Compound & Symmetry & Case & Functional & Result \\
\hline
NaBrF$_{2}$ & P6$_{3}$/mmc & - & rSCAN & effective mass of electrons 0.84 mₑ \\
Pb$_{4}$MgS$_{5}$ & R$\bar{3}$m & at 0.5 gigapascals & GGA-PBEsol & cell volume per atom 23.9 Å^3/atom \\